Computed values

AlN(10-10), with one NH2 on each top Al and one H on each top N, C atom (bonded to 3 H and Ga; C-Ga 2.00 Å; one of 2 alike) of intact adsorbed GaMe3, coverage 1.08 per nm² / HSE06 ΔSCF on r2SCAN+rVV10 geometries (remark: its lab check passed, but had no case like this) / core-level C 1s binding energy (from the vacuum level of the adsorbate-free surface, calibrated to one measured line): 287.47 eV
a-Al$_2$O$_3$ with F coverage of 7.2 nm⁻², Al atom (bonded to O and 2 C, and to F of the surface) of intact adsorbed AlMe2(OiPr), adsorbed at a surface density of 0.90 × 10¹⁴ per cm² / r2SCAN on r2SCAN+rVV10 geometries (remark: one small patch, and a learned potential made the glass; the surface is metastable, as it has a lower form; a bond of the surface opens) / Bader charge of Al (ground state): 2.36 e / Bader charge of Al (with the core hole, counting its charge): 2.56 e / adsorbate's gain of Bader electrons with the core hole (which overstates the charge transfer): 0.11
α-cristobalite SiO2(101) with 4.9 single silanols per nm², reaction O-Hf(C5H5)2Me* + H2O → O-Hf(C5H5)2(OH)* + CH4 (co-reactant's ligand exchange; following O-H* + HfCp2Me2 → O-Hf(C5H5)2Me* + CH4; the grafted Hf is bonded to one O of the surface), 1.63 nm² cell / rev-vdW-DF2//r2SCAN+rVV10 (remark: not checked against measurements) / adsorption energy before reaction (negative if bound): -0.65 eV / reaction energy (from the separated reactants to the separated products): -1.74 eV / reaction energy (from the separated reactants to the adsorbed products, before desorption): -1.92 eV / desorption energy of the gaseous product: 0.18 eV
otherwise adsorbate-free Ge(001)-(2×1), reaction GeH2* → GeH* + H* (decomposition of an adsorbed fragment; the group's H moves to a surface Ge atom that is bonded to its site) bridging neighbouring atoms of two dimers in one row (Ge and Ge), 2.56 nm² slab cell / r2SCAN+rVV10 (remark: other bonds change too; the surface rearranged as it relaxed) / zero-point correction to the activation barrier: -0.05 eV / zero-point correction to the reaction energy: -0.03 eV
gaseous WCl5(thf)⁺, cation of: pentachloro(tetrahydrofuran)tungsten / ωB97M-V//ωB97X-D3(BJ) / ground-state spin multiplicity: 1
Ni(PF$_3$)$_4$ adspecies on the Al termination of Ni$_2$Al$_3$(10$\bar{1}$1) / rev-vdW-DF2 / zero-point energy change on adsorption: 0.01 eV / net Bader charge on the adsorbate: -0.17 e / work function change on adsorption (one adsorbate per 1.93 nm²): -0.05 eV / highest harmonic wavenumber of the adsorbate: 887 cm-1
Ni at the Σ5 (001) twist grain boundary in bcc Mo, one solute atom per 0.99 nm² / RPBE (remark: the same calculation in r2SCAN missed its lab check) / segregation energy from a substitutional site in bulk Mo (negative if bound) (most stable site): -1.10 eV
gas-phase dissociative ionization e⁻ + Ti(NMe2)3(O2CH) → Ti(NMe2)2(O2CH) + NMe2⁺ (rearranged) + 2 e⁻ / B2GP-PLYP-D3(BJ)//ωB97X-D3(BJ) (remark: not checked against measurements) / thermochemical threshold energy at 0 K: 8.95 eV
bare 4H-SiC(11-20), surface Si atom (bonded to 3 C, and to Cl of the adsorbate; 0.1 Å below the adsorbate-free surface's top heavy atom) beside reacted SiMe3Cl (split into C2H6ClSi (on C and Si) and CH3 (on Si)), coverage 0.93 per nm² / HSE06 ΔSCF on r2SCAN+rVV10 geometries (remark: its lab check passed, but had no case like this; other products may be lower) / core-level Si 2p3/2 binding energy (from the vacuum level of the adsorbate-free surface, calibrated to one measured line): 105.93 eV / core-level Si 2p3/2 binding-energy shift (relative to the substrate's own line): 0.37 eV
clean monoclinic HfO$_2$(001) surface, Cl atom (bonded to 2 Hf of the surface) of reacted AlCl3 (split into AlCl2 (on Hf and O) and Cl (on Hf)), adsorbed at a surface density of 0.95 × 10¹⁴ per cm² / PBEsol ΔSCF on r2SCAN+rVV10 geometries (remark: not checked against measurements; the surface is metastable, as it has a lower form; other products may be lower) / core-level Cl 2p3/2 binding-energy shift (relative to Cl bonded to Al in gaseous AlCl3): -1.60 eV
Ga-doped monoclinic Hf$_{0.25}$Zr$_{0.75}$O$_2$ (P21/c) with Ga on 12.5% of cation sites and charge-compensating vacancies on 3.12% of O sites, fully relaxed, single Zr$_{21}$Hf$_7$Ga$_4$O$_{62}$ SQS / r2SCAN+rVV10 (remark: not checked against measurements) / Hill bulk modulus: 200 GPa / Hill shear modulus: 87 GPa
Se diffusion along the coincidence-site-lattice interface between Rh(111) and Al-terminated α-Al$_2$O$_3$(0001), 3:1 coincidence cell, rotation angle 30°, Al$_2$O$_3$ strained by -2.2% and -2.2% / r2SCAN (remark: this method missed its lab check; an idealized interface; the cell's two interfaces act on each other across the thin layer) / segregation energy from its most stable site in bulk Rh (negative if bound): -0.94 eV
O diffusion along the Σ11 (332)[1-10] symmetric tilt grain boundary in fcc Cu / RPBE (remark: the same calculation in r2SCAN missed its lab check) / activation energy including any defect formation (along [1-10]): 0.20 eV / activation energy including any defect formation (along [11-3]): 1.06 eV / activation energy in the easiest direction minus the bulk's: -0.27 eV / activation energy in the easiest direction minus the bulk's, plus the segregation energy: -1.10 eV
monoclinic ZrO$_2$ in #14, ruthenium dopant on a zirconium site ($\mathrm{Ru_{Zr}}$), charge +1, spin 3/2, about C1 symmetry, nucleus: Zr with 7 O at 2.04 to 2.25 Å, 3.2 Å from the atom with the most spin / r2SCAN on HSE06 geometries / net spin on the atom (in its Voronoi cell): 0.003 electrons
WOF$_4$(g) + HN(CH$_3$)$_2$(g) → WO(N(CH$_3$)$_2$)F$_3$(g) + HF(g) / ωB97M-V//ωB97X-D3(BJ) (remark: this method missed its lab check on transition metals' reaction enthalpies) / reaction enthalpy at 298 K: 28.3 kJ/mol / Gibbs energy of reaction at 100 °C and 1 bar: 33.1 kJ/mol / Gibbs energy of reaction at 200 °C and 1 bar: 34.9 kJ/mol / Gibbs energy of reaction at 300 °C and 1 bar: 36.7 kJ/mol / Gibbs energy of reaction at 400 °C and 1 bar: 38.4 kJ/mol
adsorbed Pd monomer on clean W$_2$N(001) in the tetragonal β-Mo$_2$N-type phase / transition-state theory on r2SCAN+rVV10 with rev-vdW-DF2's prefactor (remark: this method missed its lab check on barriers; the slab's magnetism may be an artefact; the surface is metastable, as it has a lower form) / rate per path of hopping in the second easiest direction (25 °C): 3.7e-12 s⁻¹ / rate per path of hopping in the second easiest direction (100 °C): 2.6e-07 s⁻¹ / rate per path of hopping in the second easiest direction (250 °C): 0.089 s⁻¹ / rate per path of hopping in the second easiest direction (400 °C): 100 s⁻¹